First-principles data

Zn4SnSSe4 [#160] | r²SCAN | E_f -0.51 eV/atom
CaY2P [#166] | MACE-MPA-0 (machine-learned potential) | lowest optical-branch frequency at the BZ center (negative for an imaginary mode) 43.50 1/cm
W2AgRh [#25] | PBEsol | electronic density of states near the Fermi level (within about 0.2 eV) 0.683 states/eV per atom | avg. Fermi velocity v_F 4.062 10⁵ m/s | shear modulus (VRH average) 109.2 GPa | Young's modulus (Voigt–Reuss–Hill average) 288.7 GPa | Drude plasma energy ħω_p averaged over directions 4.888 eV | orientation-averaged ρλ product 9.799 10⁻¹⁶ Ω m²
CoAl2 [#225] | MACE-MPA-0 (machine-learned potential) | polycrystalline longitudinal elastic wave velocity v_l 6.354 km/s | transverse wave speed c_T in a polycrystalline solid 3.296 km/s | elastic-constant Debye temperature T_D 447.1 K
SO3 [#14], ε_biax = +3% in the (010) plane | evGW@r²SCAN | calculated VBM–CBM gap 10.43 eV
Cd2SnSiBi4 [I-4] | PBEsol | E_f 0.18 eV/atom
MgHgZn2S4 [#160], ε_biax = +2.4% in the (0001) plane | LDA | atomic volume 21.6 A^3/atom
Ga3AlP2Sb2 [P3m1] | LDA (remark: doubtful: it includes the strain energy of another functional's geometry) | E_f -0.18 eV/atom
CoV [#221] | PBEsol+SOC | electronic density of states near the Fermi level (within about 0.4 eV) 1.228 states/eV per atom | largest local magnetic moment (spin contribution) 1.209 Bohr magnetons | maximum on-site orbital magnetic moment (absolute value) 0.040 Bohr magnetons
rutile SnO2 [#136], under +4.5% shear between [100] and [001] | r²SCAN | strain-induced change in total energy 7.652 meV atom⁻¹ | σ_shear 4.477 GPa
Co3PdN [#221] | PET-OMat-S (machine-learned potential) (remark: without LO-TO splitting) | highest phonon wavenumber at q = 0 (without LO–TO splitting) 545 1/cm
Ca2AgSn [#123] | HSE06 | calculated VBM–CBM gap 0.00 eV
θ-TaN [#187], ε_biax = -0.75% in the (10-10) plane | HSE06 (remark: without LO-TO splitting) | highest phonon wavenumber at q = 0 (without LO–TO splitting) 588 1/cm
SnGe4Si [#156] | MACE-MPA-0 (machine-learned potential) | E_f 0.06 eV/atom
chalcopyrite AgAlS2, ε_biax = -1.2% in the (110) plane | r²SCAN | (110) out-of-plane strain 1.190 %
Li2PbF6 [P-31m] | r²SCAN | electron effective mass m* 0.90 m₀